DFT results

Calculations on lanthanum interstitial in amorphous Ta50N32O18 (initially placed in the largest voids and relaxed, averaged over sites) with RPBE on r²SCAN geometries (remark: the same calculation in r2SCAN missed its lab check; a learned potential made the glass; some hops end in hardly any well; the glass settled further at some sites; other atoms move most in some hops; single hops understate the barrier to diffusion) yield a lowest single-hop migration barrier of 2.58 eV and a saddle-point energy of the lowest-barrier hop relative to bulk La of 0.84 eV.

Calculations on zinc interstitial in amorphous NbN (initially placed in the largest voids and relaxed, averaged over sites) with PBEsol on r²SCAN geometries (remark: the same calculation in r2SCAN missed its lab check; a learned potential made the glass; other atoms move most in some hops; single hops understate the barrier to diffusion) yield a lowest single-hop migration barrier of 1.61 eV.